DFT results

At the PBEsol level, Au substituting for Hg in HgGa2S2Se2 (C2) (1 in 5) (remark: doubtful: the moment doesn't fit the electron count, so bands are partly filled on this k-mesh) shows a theoretical widest gap near the Fermi level of 0.821 eV and a theoretical gap between filled and empty levels of 0.000 eV.

According to r²SCAN, Zr5TaSi4 (P4/m) has a lattice constant a of 6.976 Å and a lattice constant c of 3.733 Å.

At the PBEsol level, the (100) facet of CaMnNiP2 (I-4m2) (5.7 Å film) shows a mean distance to the nearest neighbour of 2.345 Å, a distance between the film's outermost nuclei of 3.994 Å and a shortest distance between two atoms of 2.138 Å.

According to r²SCAN+rVV10, tellurium on the bromine site (site 1 of 2) in Tl2ReBr6 (C2/m) (1 in 24) (remark: not the ground state) has a net spin moment of the cell of 11 μB and a largest spin moment on one atom of 2.124 μB.